r²SCAN gives ordered Sn0.5Si0.5O2 (Cmmm) (ε_biax = -3% in the (001) plane, all other strains zero) a strain energy per atom of 34.89 meV/atom and an average in-plane stress (σxx + σyy)/2 (tensile > 0) of -20.48 GPa. PET-OMat-S (machine-learned potential) gives Ag6ZnSi (Pmm2) (+2.25% biaxial strain in the (001) plane) a strain energy per atom of 5.055 meV/atom and an average in-plane stress (σxx + σyy)/2 (tensile > 0) of 2.054 GPa. GGA-PBE predicts that ordered Ga0.25Al0.75N (P-43m) (+1% equibiaxial strain in (001)) has a strain energy per atom of 1.709 meV/atom and an average in-plane stress (σxx + σyy)/2 (tensile > 0) of 2.581 GPa. MACE-MPA-0 (machine-learned potential) gives NbMoPt4Si6 (Pm) ([010] axis strained uniaxially by -1%) a strain energy per atom of 0.779 meV/atom and a uniaxial normal stress (compression negative) of -1.665 GPa.